[WC] LaZn (space group Pm-3m): bulk modulus = 54 GPa
[SevenNet-0 (machine-learned potential)] ThHf2O6 (space group P-31m): bulk modulus = 165 GPa
[SevenNet-0 (machine-learned potential)] Al3Cu5 (space group P2/m): bulk modulus = 133 GPa
[PET-MAD-S 1.6 (machine-learned potential)] ordered Sc0.5Ga0.25Al0.25N (space group I4/mmm): bulk modulus = 211 GPa